{"compound": "Au4HfScSi2", "space_group": "No. 38", "system": "-2.4% biaxial strain in the (001) plane, other dimensions held", "method": "DFT-PBEsol", "DOS within ~0.2 eV of E_F [states/eV per atom]": 0.283, "strain-induced change in total energy [meV/atom]": 24.09, "half-trace of the in-plane stress tensor (compression negative) [GPa]": -10.05}
{"compound": "Au2Nb3", "space_group": "No. 139", "method": "DFT-HSE06", "DOS within ~0.2 eV of E_F [states/eV per atom]": 0.524, "shear modulus (VRH average) [GPa]": 59.88, "modulus of elasticity (Hill average) [GPa]": 162.6, "elastic stiffness c11 [GPa]": 264.6, "elastic stiffness c12 [GPa]": 165.8, "elastic stiffness c13 [GPa]": 142.0}
{"compound": "GePd2SiTi2", "space_group": "No. 26", "method": "AM05", "remark": "doubtful: it includes the strain energy of another functional's geometry", "formation energy from the elements [eV per atom]": -0.86}
{"compound": "GaHg2Pt2", "space_group": "No. 127", "method": "PET-OMat-S (machine-learned potential)", "formation energy from the elements [eV per atom]": -0.15}